Simulation summary

1. L12 Ni3Pt (space group Pm-3m): TPSS density of states within about 0.2 eV of the Fermi level 1.464 states/eV per atom, spin polarisation near the Fermi level -69.90 %, largest spin moment on one atom 0.739 μB
2. ordered AlP0.8As0.2 (space group I-4): PBEsol (remark: without LO-TO splitting) highest zone-center phonon frequency 430 cm⁻¹
3. Zr5CN4 (space group R-3m): r²SCAN density of states within about 0.2 eV of the Fermi level 0.313 states/eV per atom
4. In4Te2SeS (space group P3m1): PET-OMat-S+D3(BJ) (machine-learned potential) volume 31.5 Å³ per atom
5. SrSnO3 (space group Pm-3m), on the lattice of BaSnO3: PW91 calculated band gap 0.29 eV [experiment: unstrained SrSnO3 (Pnma): band gap 3.93 eV]
6. Mg2Ir5NiC2 (space group P4/mbm): PBE volume 12.7 Å³ per atom
7. Zr3Si3N8 (space group C2): GLLB-SC (remark: doubtful) hole mass (harmonic mean over directions) 1.815 m_e
8. Al3B5N8 (space group Amm2), at 4 GPa: r2SCAN+rVV10 volume 9.9 Å³ per atom
9. Li2NbBiO6 (space group R-3): PET-OMat-S+D3(BJ) (machine-learned potential) volume 11.4 Å³ per atom
10. In2GaAlSb4 (space group P3m1): MS2 (remark: doubtful: it includes the strain energy of another functional's geometry) formation energy -0.09 eV per atom
11. ilmenite potassium metaantimonate: PBEsol static dielectric constant 7.5
12. Cu2InGaSe4 (space group I-4), +3% shear strain between [001] and [100]: PET-OMat-S (machine-learned potential) energy relative to the unstrained cell 2.185 meV/atom, shear stress 0.988 GPa